Simulation summary

half-Heusler VCoGe
functional: LDA
energy relative to the P4/nmm structure: -359.9 meV/atom

In2AsSb (space group P4/nmm), started as Pmmn
functional: LDA
remark: doubtful: it includes the strain energy of another functional's geometry
energy relative to the P4/nmm structure: -0.11 meV/atom